| compound | system | method | remark | result |
|---|---|---|---|---|
| amorphous SiO2 surface with an OH density of 4.1 nm⁻² | reaction O-H* + AlMe3 → O-AlMe2* + CH4 (AlMe3 = trimethylaluminium) at a full inhibitor layer of (dimethylamino)trimethylsilane (bound by SiMe3(NMe2) + H* → SiC3H9* + C2H7N; 2.8 per nm²), cell footprint 1.45 nm² | r2SCAN+rVV10 | not checked against measurements; one patch of a glass that a learned potential made; the slab has a lower form | saddle-point energy relative to the isolated reactants 0.43 eV; activation energy from the adsorbed state 0.99 eV; ETS(inhibited) − ETS(uninhibited), each at its best site 1.34 eV; ΔEr for forming the adsorbed products from the non-interacting reactants -1.63 eV; reaction energy between isolated reactants and isolated products -1.72 eV |
| clean W(110) surface | reaction HfCl4 → HfCl3* + Cl* at a full inhibitor layer of C6H6 (bound by C6H6 → C6H5* + ½ H2; 2.7 per nm²), cell footprint 1.48 nm² | optB88-vdW//r2SCAN+rVV10 | not checked against measurements; from a constrained structure, not a true saddle; the top may be a constrained point on the way into the layer | saddle-point energy relative to the isolated reactants -0.42 eV; ETS(inhibited) − ETS(uninhibited), each at its best site 2.02 eV |
| SiCO glass without hydrogen (carbon content 9 at.%, represented by Si42C10O64) | reaction Si-O + NH3 → Si-NH2 + H-O of one molecule with one Si-O bond, at a typical Si–O–Si linkage of 122°, breaking bond 1.61 Å, target Si bonded to 4 O, leaving O to 2 Si | PBE0-D3(BJ) on r2SCAN+rVV10 geometries | barely checked against measurements; the glass is a bond-switching model; probably about 0.2 eV too low, to judge by coupled cluster on molecules | ΔE‡ (relative to the separated gas molecule and glass) 1.49 eV; reaction barrier measured from the molecule's most stable state beside the bond 1.94 eV |
| bare Cu(111) | reaction Ru(tmm)(CO)3 → Ru(tmm)(CO)2* + CO* (Ru(tmm)(CO)3 = tricarbonyl(trimethylenemethane)ruthenium) at a full inhibitor layer of iodoethane (bound by EtI → C2H5* + I*; 2.7 per nm²), less one molecule per cell,, 1.48 nm² cell | rev-vdW-DF2//r2SCAN+rVV10 | not checked against measurements; the inhibitors move aside, over an unknown barrier | saddle-point energy relative to the isolated reactants -0.07 eV; activation energy from the adsorbed state 0.55 eV; ETS(inhibited) − ETS(uninhibited), each at its best site 0.00 eV; ΔEr for forming the adsorbed products from the non-interacting reactants -0.60 eV |